At the Boltzmann equation in PET-MAD, on a structure that the potential relaxed and DFT didn't level, Ba1 O6 Ta4 (space group P4/mmm) (temperature: 300) (remark: without scattering by electrons; metallic, and in good metals electrons carry most of the heat; the lattice part leaves out scattering by electrons, so may be too high) shows a mean lattice thermal conductivity at 300 K by the Boltzmann equation in a learned potential of 10.90 W/(m K), a lattice thermal conductivity in its best direction at 300 K by the Boltzmann equation in a learned potential of 13.01 W/(m K), a lattice thermal conductivity in its worst direction at 300 K by the Boltzmann equation in a learned potential of 6.67 W/(m K), a ratio of the best direction's lattice thermal conductivity to the worst's at 300 K by the Boltzmann equation in a learned potential of 1.95, a mean lattice thermal conductivity with one isotope of each element at 300 K by the Boltzmann equation in a learned potential of 11.01 W/(m K) and a lattice thermal conductivity along a at 300 K by the Boltzmann equation in a learned potential of 13.01 W/(m K).
According to Boltzmann equation in PET-MAD, on a structure that the potential relaxed and DFT didn't, As1 O1 Sb1 Sr4 (space group I4mm) (temperature: 300) has a mean lattice thermal conductivity at 300 K by the Boltzmann equation in a learned potential of 1.82 W/(m K), a lattice thermal conductivity in its best direction at 300 K by the Boltzmann equation in a learned potential of 2.10 W/(m K), a lattice thermal conductivity in its worst direction at 300 K by the Boltzmann equation in a learned potential of 1.27 W/(m K), a ratio of the best direction's lattice thermal conductivity to the worst's at 300 K by the Boltzmann equation in a learned potential of 1.65, a mean lattice thermal conductivity with one isotope of each element at 300 K by the Boltzmann equation in a learned potential of 1.83 W/(m K) and a mean width of the phonons, as a share of their frequency, at 300 K by the Boltzmann equation in a learned potential of 3.30 %.
At the Boltzmann equation in PET-MAD, on a structure that the potential relaxed and DFT didn't level, Sr7Pb3N2 (space group Cmmm) (temperature: 300) (remark: without scattering by electrons; metallic, and in good metals electrons carry most of the heat; the lattice part leaves out scattering by electrons, so may be too high) shows a mean lattice thermal conductivity at 300 K by the Boltzmann equation in a learned potential of 1.47 W/(m K), a lattice thermal conductivity in its best direction at 300 K by the Boltzmann equation in a learned potential of 1.85 W/(m K), a lattice thermal conductivity in its worst direction at 300 K by the Boltzmann equation in a learned potential of 0.84 W/(m K), a ratio of the best direction's lattice thermal conductivity to the worst's at 300 K by the Boltzmann equation in a learned potential of 2.20, a mean lattice thermal conductivity with one isotope of each element at 300 K by the Boltzmann equation in a learned potential of 1.48 W/(m K) and a lattice thermal conductivity along a at 300 K by the Boltzmann equation in a learned potential of 1.85 W/(m K).
According to Boltzmann equation in PET-MAD, on a structure that the potential relaxed and DFT didn't, orthorhombic MgGeN2 (space group Pna21) (temperature: 300) has a mean lattice thermal conductivity at 300 K by the Boltzmann equation in a learned potential of 63.39 W/(m K), a lattice thermal conductivity in its best direction at 300 K by the Boltzmann equation in a learned potential of 67.98 W/(m K), a lattice thermal conductivity in its worst direction at 300 K by the Boltzmann equation in a learned potential of 60.30 W/(m K), a ratio of the best direction's lattice thermal conductivity to the worst's at 300 K by the Boltzmann equation in a learned potential of 1.13, a mean lattice thermal conductivity with one isotope of each element at 300 K by the Boltzmann equation in a learned potential of 69.69 W/(m K) and a mean width of the phonons, as a share of their frequency, at 300 K by the Boltzmann equation in a learned potential of 0.41 %.